Simulation summary

As3SeS2Cl3 [P1], P1 order with 33% unlike pairs by r²SCAN+D3(BJ) → formation energy per atom -0.38 eV atom⁻¹
C14H4Se12 [P-1, no. 2] by MS0 (remark: doubtful: it includes the strain energy of another functional's geometry) → formation energy per atom 0.48 eV atom⁻¹
ZnSc4As4S [R3m, no. 160] by r2SCAN → formation energy per atom -1.05 eV atom⁻¹
Zr4RuAu [P4/mmm, no. 123] by mBEEF (remark: doubtful: it includes the strain energy of another functional's geometry) → formation energy per atom -0.51 eV atom⁻¹
HfPtGe [Pnma, no. 62] by PBEsol → formation energy per atom -0.97 eV atom⁻¹
Ta5WMn4 [P4/mmm, no. 123] by HSE06 → formation energy per atom 0.31 eV atom⁻¹
VMnPd6 [P4/mmm] by HSE06 (remark: doubtful) → formation energy per atom -0.51 eV atom⁻¹
Nb2SC MAX phase [P63/mmc] by PBEsol → formation energy per atom -0.94 eV atom⁻¹
FeCo7 [Pmmm] by PBEsol → formation energy per atom 0.02 eV atom⁻¹
ordered Ta0.125Nb0.875 [I4/mmm, no. 139] by HSE06 → formation energy per atom 0.00 eV atom⁻¹
ordered Hg0.25Zn0.75Se0.75Te0.25 [Imm2, no. 44] by PBEsol → formation energy per atom -0.47 eV atom⁻¹
Ca2SnBiO6 [R3, no. 146] by LDA (remark: doubtful: it includes the strain energy of another functional's geometry) → formation energy per atom -2.34 eV atom⁻¹
Sn2GeC5 [Amm2, no. 38] by r2SCAN → formation energy per atom 1.09 eV atom⁻¹
V3NiS6 [R-3, no. 148] by PET-OMat-S (machine-learned potential) → formation energy per atom -0.81 eV atom⁻¹
ZnMn4Se2Te3 [I-4m2, no. 119] by r2SCAN → formation energy per atom -0.68 eV atom⁻¹
ordered KPbAs0.5P0.5 [R3m, no. 160] by HSE06 → formation energy per atom -0.34 eV atom⁻¹
GaAl3BSb5 [R3m, no. 160] by PET-MAD-S 1.6 (machine-learned potential) → formation energy per atom -0.03 eV atom⁻¹
LiCu2TaSeS3 [Ima2, no. 46] by HSE06 → formation energy per atom -0.91 eV atom⁻¹
LaAu2CuGa2 [P-3m1, no. 164] by PET-OMat-S (machine-learned potential) → formation energy per atom -0.51 eV atom⁻¹
Cs2NiH4 [I4/mmm, no. 139] by HSE06 (remark: doubtful: it includes the strain energy of another functional's geometry) → formation energy per atom -0.27 eV atom⁻¹
ordered LaCoSi0.5Ge0.5P [P21/m, no. 11], ferromagnetic order by PBEsol → formation energy per atom -0.89 eV atom⁻¹
Hf2BiN [R3m, no. 160] by vdW-DF2 → formation energy per atom -0.60 eV atom⁻¹
Ga2Al2BP5 [R3m, no. 160] by PBEsol → formation energy per atom -0.32 eV atom⁻¹
Mn7Ga [I4/mmm, no. 139] by BLYP (remark: doubtful: it includes the strain energy of another functional's geometry) → formation energy per atom 0.12 eV atom⁻¹
BaScAuTe3 [Cmcm, no. 63] by r2SCAN → formation energy per atom -1.32 eV atom⁻¹
ordered BaMg2Zn0.5Cd0.5Au [P4mm, no. 99] by AM05 (remark: doubtful: it includes the strain energy of another functional's geometry) → formation energy per atom -0.35 eV atom⁻¹
SrGe2Br6 [C2/m, no. 12] by HSE06 (remark: doubtful: it includes the strain energy of another functional's geometry) → formation energy per atom -1.17 eV atom⁻¹
Ti3N2 [R-3c, no. 167] by revTPSS (remark: doubtful: it includes the strain energy of another functional's geometry) → formation energy per atom -1.52 eV atom⁻¹
CdGa2AsPO7 [R3, no. 146] by HSE06 → formation energy per atom -1.63 eV atom⁻¹
RuCo4NiIn2 [R-3m] by PBEsol → formation energy per atom 0.20 eV atom⁻¹
Zr2Pt3SSe9 [Cm, no. 8] by rMS-RPBEl (remark: doubtful: it includes the strain energy of another functional's geometry) → formation energy per atom -0.68 eV atom⁻¹
CoAl2 [Fddd, no. 70] by PBEsol → formation energy per atom -0.45 eV atom⁻¹